Computed values

Task: estimate the DFT (r2SCAN) result for half-Heusler ZrPdGe in F-43m, #216.
Answer: magnetization M 0.00 μ_B/atom

Task: estimate the r²SCAN+U result for delafossite CuGaO2 in R-3m, #166.
Answer: magnetization M 0.00 μ_B/atom

Q: What does r²SCAN+rVV10 give for the (201) face of TeSe2 in C2, #5?
A: The surface energy per unit area is 0.28 J m⁻².

Q: What does DFT (r2SCAN) give for LaY2Si6N11 in P4bm?
A: The magnetization M is 0.00 μ_B/atom.